Simulation summary

CdAl₄As₂Se₄ (C222, orthorhombic), point defect Be_Al
functional: the study of a defect (r2SCAN+rVV10, against HSE06's band edges)
defect formation energy E_f (EF at midgap, most favorable chemical potentials): 0.67 eV

Ca₂Y₂O₅ (Cmcm, orthorhombic), point defect Hᵢ
functional: the study of a defect (r2SCAN, against HSE06's band edges)
defect formation energy E_f (EF at midgap, most favorable chemical potentials): 0.25 eV

N-phase NaNbO₃, point defect Hᵢ
functional: the study of a defect (r2SCAN, against HSE06's band edges)
defect formation energy E_f (EF at midgap, most favorable chemical potentials): -0.08 eV

BeIn₂S₄ (Pc, monoclinic), point defect Cd_In
functional: the study of a defect (r2SCAN+rVV10, against HSE06's band edges, with one trapped carrier's self-interaction removed)
defect formation energy E_f (EF at midgap, most favorable chemical potentials): 0.67 eV

Na₂LiSb (P6₃/mmc, hexagonal), point defect Hᵢ
functional: the study of a defect (r2SCAN+rVV10, against HSE06's band edges)
defect formation energy E_f (EF at midgap, most favorable chemical potentials): 1.06 eV

LuSbBr3 (P-3), Sn on Sb's site
functional: the study of a defect (r2SCAN+rVV10, against HSE06's band edges)
defect formation energy E_f (EF at midgap, most favorable chemical potentials): 0.58 eV

KMg2BiTe (Pnnm), interstitial H
functional: the study of a defect (r2SCAN, against HSE06's band edges)
defect formation energy E_f (EF at midgap, most favorable chemical potentials): 1.52 eV

chalcopyrite MgSiAs₂ (I-42d, tetragonal), point defect Hᵢ
functional: the study of a defect (r2SCAN+rVV10, against HSE06's band edges)
defect formation energy E_f (EF at midgap, most favorable chemical potentials): 1.70 eV

InAl2Sb3 (P-4m2), interstitial H
functional: the study of a defect (r2SCAN+rVV10, against HSE06's band edges)
defect formation energy E_f (EF at midgap, most favorable chemical potentials): 1.55 eV

perovskite CaSnO₃, point defect Ga_Sn
functional: the study of a defect (r2SCAN, against HSE06's band edges, with one trapped carrier's self-interaction removed)
defect formation energy E_f (EF at midgap, most favorable chemical potentials): 1.01 eV

Ba₃AlBi₃ (Cmce, orthorhombic), point defect Hᵢ
functional: the study of a defect (r2SCAN+rVV10, against HSE06's band edges)
defect formation energy E_f (EF at midgap, most favorable chemical potentials): 0.96 eV

Al₃BO₆ (Pnma, orthorhombic), point defect F_O
functional: the study of a defect (r2SCAN, against HSE06's band edges)
defect formation energy E_f (EF at midgap, most favorable chemical potentials): 2.44 eV

ordered W₀.₇₅Mo₀.₂₅Se₂ (P-6m2, hexagonal), point defect Hᵢ
functional: the study of a defect (r2SCAN+rVV10, against HSE06's band edges)
defect formation energy E_f (EF at midgap, most favorable chemical potentials): 1.66 eV

CuGaGe₂P₄ (I-4, tetragonal), point defect Hᵢ
functional: the study of a defect (r2SCAN+rVV10, against HSE06's band edges)
defect formation energy E_f (EF at midgap, most favorable chemical potentials): 1.91 eV

ZnBeTe₂ (Pmn2₁, orthorhombic), point defect Hᵢ
functional: the study of a defect (r2SCAN, against HSE06's band edges)
defect formation energy E_f (EF at midgap, most favorable chemical potentials): 1.26 eV

CuBS2 (Pna21), interstitial H
functional: the study of a defect (r2SCAN+rVV10, against HSE06's band edges)
defect formation energy E_f (EF at midgap, most favorable chemical potentials): 1.53 eV
ΔE_form(H_i, q = +1) at the VBM: 1.06 eV

Zn₃BeTe₄ (Pmn2₁, orthorhombic), point defect P_Te
functional: the study of a defect (r2SCAN+rVV10, against HSE06's band edges)
defect formation energy E_f (EF at midgap, most favorable chemical potentials): -0.04 eV